Q: What does r²SCAN give for CaNi₄Ir (No. 65)?
A: The formation energy is -0.1 eV per atom.

Task: estimate the r²SCAN result for Ti₆WAl₅ (No. 65).
Answer: formation energy -0.4 eV per atom

Q: What does r²SCAN give for LaMg₂Ag (No. 63)?
A: The formation energy is -0.2 eV per atom.

Q: What does r2SCAN+rVV10 give for Ba₂LaPaS₆ (No. 14)?
A: The formation energy is -2.3 eV per atom.

Q: What does r²SCAN give for GdAsS (No. 62)?
A: The formation energy is -1.8 eV per atom.

Q: What does r2SCAN+rVV10 give for C₆H₁₁N₂O₄P (No. 20)?
A: The formation energy is -0.5 eV per atom.

Task: estimate the r²SCAN result for NbCrAlC (P63mc).
Answer: formation energy -0.3 eV per atom

Q: What does r²SCAN give for Mg₅ZrRh₆ (No. 65)?
A: The formation energy is -0.6 eV per atom.

Q: What does r2SCAN+rVV10 give for InVTe₃ (No. 11)?
A: The formation energy is -0.5 eV per atom.

Q: What does r2SCAN+rVV10 give for Cs₃SbO₃ (No. 198)?
A: The formation energy is -1.7 eV per atom.

Task: estimate the r2SCAN+rVV10 result for La₆CoTe₂ (No. 189).
Answer: formation energy -0.8 eV per atom

Task: estimate the r2SCAN+rVV10 result for GaOBr (No. 29).
Answer: formation energy -1.6 eV per atom

Task: estimate the r²SCAN result for LiPdGa2 (Fm-3m).
Answer: formation energy -0.5 eV per atom

Q: What does r²SCAN give for YPt₃Ga₂ (No. 191)?
A: The formation energy is -1.0 eV per atom.

Task: estimate the r²SCAN result for SrCoGe₃ (No. 107).
Answer: formation energy -0.3 eV per atom

Task: estimate the r²SCAN result for RbLaF₄ (No. 123).
Answer: formation energy -4.0 eV per atom